Simulation summary

According to r2SCAN, a Zn atom (bonded to 4 O; 2.58 Å from the defect) at interstitial H (charge -1; as a hydroxyl; nearest metals In at 2.4 Å, In at 2.5 Å, Zn at 2.6 Å, Zn at 2.8 Å and Ga at 3.1 Å) in InGaZnO4 (amorphous, low density, 5.24 g/cm³) (remark: not checked against measurements; a learned potential made the glass; metals trap two of the electrons, and in HSE06 such forms are almost never as stable as charge +1; includes a lasting rearrangement of the glass; without the cell's charged background, about 0.2 eV higher per unit of positive charge; with the core hole its sign may differ) has an initial-state Zn 1s binding-energy shift (relative to its element's mean in the defect-free film) of -0.31 eV and an initial-state Zn 1s binding-energy shift (relative to the same atom without the defect) of -0.19 eV.

At the binary-encounter-Bethe (BEB) theory on Hartree-Fock orbitals with an ωB97M-V threshold level, gaseous SiHFI2 (name: fluorodiiodosilane) (remark: not checked against measurements) shows a total electron-impact ionization cross section at 70 eV of 13.5 Å², a total electron-impact ionization cross section at 100 eV of 12.6 Å², a total electron-impact ionization cross section at 200 eV of 9.48 Å², a total electron-impact ionization cross section at 500 eV of 5.37 Å² and a total electron-impact ionization cross section at 1000 eV of 3.21 Å².